DFT results

HSE06 on r2SCAN+rVV10 geometries run on layered hexagonal (held flat) Al0.75Sc0.25N with As on 2.08% of the anion sites, stress-free, one quasi-random Al36Sc12N47As cell (remark: not checked against measurements) finished: valence-band-edge shift from the wurtzite phase, referenced to the anions = 1.10 eV, ΔEc relative to wurtzite (anion-aligned) = -0.18 eV
HSE06 on r2SCAN+rVV10 geometries run on sphalerite-type AlN with Be and Ge occupying 12.5% and 12.5% of the cation sublattice, respectively, σ = 0, single SQS configuration, Al₃₆Be₆Ge₆N₄₈ (remark: not checked against measurements) finished: valence-band-edge shift from the wurtzite phase, referenced to the anions = -0.33 eV, ΔEc relative to wurtzite (anion-aligned) = -0.64 eV
HSE06 on r2SCAN+rVV10 geometries run on h-BN-like Zn₀.₆₇Mg₀.₃₃O with 16.7% Sr substitution on the cation sublattice, layers constrained to be planar, σ = 0, single SQS configuration, Zn₂₄Mg₁₆Sr₈O₄₈ (remark: not checked against measurements) finished: valence-band-edge shift from the wurtzite phase, referenced to the anions = 0.27 eV, ΔEc relative to wurtzite (anion-aligned) = 0.09 eV
HSE06 on r2SCAN+rVV10 geometries run on Li+P co-substituted rocksalt GaN (cation-site fractions: 4.17% Li, 4.17% P), σ = 0, single SQS configuration, Ga₄₄Li₂P₂N₄₈ (remark: not checked against measurements) finished: valence-band-edge shift from the wurtzite phase, referenced to the anions = -0.10 eV, ΔEc relative to wurtzite (anion-aligned) = -0.83 eV